Computed values

Calculations on triclinic ordered RhAl2.25In0.75 (space group P1) with GGA-PBEsol yield an average distance between Al and its 12 nearest neighbours of 2.926 Å.
Calculations on Ti2TaAlIr4Co8 (space group Fmm2) with GGA-PBEsol yield an average distance between Al and its 12 nearest neighbours of 2.545 Å.
Calculations on orthorhombic ordered RhAl1.5In1.5 (space group Pmc2_1) with GGA-PBEsol yield an average distance between Al and its 12 nearest neighbours of 2.984 Å.
With GGA-PBEsol, we obtain for orthorhombic Pd2Cu7AlSn2 (space group Imm2) an average distance between Al and its 12 nearest neighbours of 2.606 Å.